Simulation summary

Q: What does RPBE give for the (11-23) surface of KZnBi (space group P-6m2)?
A: The γ_surf is 0.22 J/m^2.

Task: estimate the r2SCAN+rVV10 result for a (101̄0) slab of Cs₄CaF₆ (space group #167).
Answer: γ_surf 0.40 J/m^2

Q: What does r2SCAN meta-GGA give for a (102) slab of chalcopyrite MgSiP₂?
A: The γ_surf is 0.91 J/m^2.

Q: What does r2SCAN meta-GGA give for a (010) slab of Sr₅Rh₁₄B₁₀ (space group #69)?
A: The γ_surf is 1.54 J/m^2.

Task: estimate the r2SCAN meta-GGA result for the (112) surface of AgCdInPo3 (space group Cm).
Answer: γ_surf 0.23 J/m^2

Q: What does r2SCAN meta-GGA give for a (0001) slab of CaGaGe (space group #194)?
A: The γ_surf is 0.90 J/m^2.

Q: What does r2SCAN meta-GGA give for a (130) slab of GdFeNi₄ (space group #65)?
A: The γ_surf is 2.09 J/m^2.

Task: estimate the r2SCAN meta-GGA result for a (011̄5) slab of Cr₅Al₂C₃ (space group #166).
Answer: γ_surf 1.92 J/m^2

Task: estimate the r2SCAN meta-GGA result for a (100) slab of BaLa₂O₄ (space group #227) (remark: may be polar).
Answer: γ_surf 1.04 J/m^2

Task: estimate the r2SCAN meta-GGA result for a (111) slab of MgAg₂Cd (space group #225).
Answer: γ_surf 1.04 J/m^2

Q: What does r2SCAN meta-GGA give for a (101) slab of Cd₂ZnO₃ (space group #44)?
A: The γ_surf is 1.17 J/m^2.

Q: What does r2SCAN meta-GGA give for the (100) surface of SrCaAl4O8 (space group P21)?
A: The γ_surf is 1.28 J/m^2.

Task: estimate the r2SCAN meta-GGA result for a (113) slab of YPt₅Si (space group #123).
Answer: γ_surf 1.82 J/m^2

Task: estimate the r2SCAN meta-GGA result for a (331) slab of MgRh₂Si (space group #225).
Answer: γ_surf 1.64 J/m^2

Q: What does r2SCAN meta-GGA give for a (101) slab of Sr₈BiAl₁₁O₂₄Se₂ (space group #81) (remark: may be polar)?
A: The γ_surf is 1.09 J/m^2.

Task: estimate the r2SCAN+U+rVV10 result for a (112̄0) slab of rhombohedral BiFeO₃ (space group #161).
Answer: γ_surf 1.37 J/m^2

Q: What does r2SCAN+rVV10 give for a (001) slab of In₆Se₇ (space group #11)?
A: The γ_surf is 0.34 J/m^2.

Task: estimate the r2SCAN+rVV10 result for the (10-12) surface of Cs3Bi2I6Br3 (space group P-3m1).
Answer: γ_surf 0.20 J/m^2

Task: estimate the DFT (PBEsol) result for a (411) slab of D8m V₅Si₃.
Answer: γ_surf 2.79 J/m^2

Q: What does r2SCAN+rVV10 give for a (010) slab of HgCd₃Se₄ (space group #31)?
A: The γ_surf is 0.35 J/m^2.

Task: estimate the r2SCAN meta-GGA result for the (310) surface of Ga15AlTe8Se32 (space group I-4).
Answer: γ_surf 0.28 J/m^2

Q: What does r2SCAN meta-GGA give for a (010) slab of HoMgNi (space group #63) (NSP calculation)?
A: The γ_surf is 0.83 J/m^2.

Q: What does r2SCAN meta-GGA give for the (11-23) surface of Mg7Ag12Ga (space group R3m)?
A: The γ_surf is 0.99 J/m^2.

Task: estimate the r2SCAN meta-GGA result for a (011) slab of NiAuIn (space group #74) (NSP calculation).
Answer: γ_surf 0.99 J/m^2